optB88-vdW//rev-vdW-DF2 run on Zn(C2H5)F* dissociation to Zn(C2H5)* + F* at the (110) surface of molybdenum (remark: the same calculation in rev-vdW-DF2 missed its lab check; no saddle, as the path falls straight to the products; the top lies below the separated reactants or products) finished: energy barrier of the proposed pathway from the adsorbed reactant = -0.13 eV, E_a,app along the proposed path (gas-phase reactant as reference) = -1.97 eV